Calculated properties

compound	theory	remark	result
P3121 Se(10-10) on C2/c BiVO4(11-1), fit 2	r²SCAN+rVV10	-	ideal work of separation 0.320 J m-2; shortest interatomic distance across the interface 3.00 Å; dipole potential step across the interface -0.138 eV
I41/amd HfSiO4(101) on F-43m ScPtSb(110)	r²SCAN+rVV10	-	ideal work of separation 1.35 J m-2; shortest interatomic distance across the interface 2.11 Å; dipole potential step across the interface -1.36 eV
cubic Fe(110) deposited on 4H SiC(10-10)	r²SCAN+rVV10	this method failed a lab check: work of separation	ideal work of separation 3.86 J m-2
Ir(111)–PbWO4(001) interface	r²SCAN+rVV10	this method failed a lab check: a work of adhesion's change between two substrates	ideal work of separation 0.960 J m-2; Wad (capped at 2γ_metal) 0.962 J m-2; wetting angle 132 deg
rutile-type RuO2(110) deposited on cubic TiN(100), fit 2	r²SCAN+rVV10	-	ideal work of separation 2.23 J m-2; shortest interatomic distance across the interface 1.83 Å; contact potential difference Φ(RuO2) − Φ(TiN) 2.69 eV
tetragonal NbO2(100)/tetragonal CdSnAs2(101) stack	r²SCAN+rVV10 with HSE06 band edges	-	barrier height for holes going from NbO2 to CdSnAs2 -0.428 eV; barrier height for electrons going from CdSnAs2 to NbO2 0.898 eV
defect chalcopyrite ZnIn2Te4(100) with a hexagonal TaB2(10-12) overlayer	r²SCAN+rVV10 with HSE06 band edges	this method failed a lab check: a barrier's change between two metals on one substrate	n-type SBH 1.13 eV; p-type SBH 0.313 eV
body-centered cubic Nb(110) deposited on C-type Lu2O3(110)	r²SCAN+rVV10	this method failed a lab check: work of separation	ideal work of separation 1.71 J m-2
cubic CsHgF3(100) with a hexagonal close-packed Os(0001) overlayer	r²SCAN+rVV10 with HSE06 band edges	this method failed a lab check: a barrier's change between two metals on one substrate	n-type SBH -0.0609 eV; p-type SBH 2.39 eV
cubic CaSe(100)/chalcopyrite MgGeAs2(001) stack	r²SCAN+rVV10 with HSE06 band edges	-	barrier height for holes going from CaSe to MgGeAs2 -1.15 eV; barrier height for electrons going from MgGeAs2 to CaSe 0.179 eV
rutile-type RuO2(100) deposited on rhombohedral NaTlO2(10-14)	r²SCAN+rVV10	this method failed a lab check: work of separation	ideal work of separation 0.644 J m-2
I-42d AgGaSe2(101) on I4/mmm Ba2HfS4(110)	r²SCAN+rVV10	-	ideal work of separation 0.629 J m-2; shortest interatomic distance across the interface 2.28 Å; dipole potential step across the interface 0.627 eV